- [NbO(NO3)(OH)2(H2O)2] species in an aqueous medium, octahedral, singlet, ligand bound by 1 O; ligand, in any protonation state: nitrate: B3LYP-D4/C-PCM with 12 explicit outer waters average Nb–O bond distance to the ligand 2.382 angstrom, d_avg(Nb=O) 1.746 angstrom, mean Nb–OH bond distance 1.903 angstrom, mean Nb–O(water) bond distance 2.215 angstrom, total number of HBs donated to the outer solvating waters 5, number of solute–outer water hydrogen bonds with the solute as acceptor 3